DFT results

Within DFT (PBE), MnSe (space group P6_3/mmc) (biaxially strained by +0.5% in the (10-10) plane) is found to have a largest atomic spin magnetic moment of 3.899 μB.